Manganese substituting for iron in cubic Hf2FeIr in Fm-3m (1 in 8) was studied in DFT-r2SCAN, where its substitutional energy equals 0.24 eV. Germanium substituting for nitrogen in tetragonal LiCa2NSe in P4/mmm (1 in 8) was studied in PBEsol+D3(BJ) (remark: doubtful: it includes the strain energy of another functional's geometry), where its substitutional energy equals 5.19 eV. Arsenic substituting for germanium (4-fold site) in orthorhombic La2Au4GaGe3 in C222 (1 in 9) was studied in MACE-MPA-0 (machine-learned potential), where its substitutional energy equals 0.08 eV. Within r2SCAN+SOC, silicon substituting for gallium in orthorhombic Ba2Pt5Ga4 in Fmmm (1 in 12) (remark: doubtful: it includes the strain energy of another functional's geometry) is found to have a substitutional energy of -0.05 eV. Within DFT-PBEsol, magnesium substituting for thallium (site 1 of 2) in rhombohedral RbScTl2I6 in R3 (1 in 6) is found to have a substitutional energy of 0.01 eV. Within SevenNet-l3i5 (machine-learned potential), strontium substituting for dysprosium in orthorhombic Ba3Dy2O5Cl2 in Fmmm (1 in 4) is found to have a substitutional energy of 4.45 eV. Within MACE-MPA-0 (machine-learned potential), cobalt substituting for gold in tetragonal AuTlS2 in P4/mbm (1 in 8) is found to have a substitutional energy of -0.06 eV. Within DFT-HSE06, Tl substituting for Al in Nb3Al2C in P4132 (1 in 8) (remark: doubtful: it includes the strain energy of another functional's geometry) is found to have a substitutional energy of 1.72 eV. Hafnium substituting for zirconium in rhombohedral Zr2ZnN in R-3m (1 in 14) was studied in AM05 (remark: doubtful: it includes the strain energy of another functional's geometry), where its substitutional energy equals -0.03 eV. Within DFT-r2SCAN, tin substituting for antimony in trigonal Ba3MnSb2O9 in P-3m1 (1 in 4) is found to have a substitutional energy of -0.46 eV. Within r2SCAN+SOC, yttrium substituting for niobium in A15 triniobium aluminide (1 in 24) (remark: doubtful: it includes the strain energy of another functional's geometry) is found to have a substitutional energy of 1.09 eV. Within MACE-MPA-0 (machine-learned potential), bismuth substituting for niobium in monoclinic indium orthoniobate (1 in 4) is found to have a substitutional energy of 6.29 eV. Within DFT-HSE06, cadmium substituting for silver in tetragonal Au2Ag in I4/mmm (1 in 9) is found to have a substitutional energy of -0.37 eV. Within optPBE-vdW, tin substituting for boron in cubic boron nitride in F-43m (1 in 27) is found to have a substitutional energy of 13.28 eV. Sodium substituting for zinc in spinel zinc gallium oxide in Fd-3m (1 in 8) was studied in DFT-r2SCAN, where its substitutional energy equals 2.45 eV. Within MS0, bismuth substituting for selenium in orthorhombic Cu2CdSnS2Se2 in Fmm2 (1 in 8) (remark: doubtful: it includes the strain energy of another functional's geometry) is found to have a substitutional energy of 1.69 eV.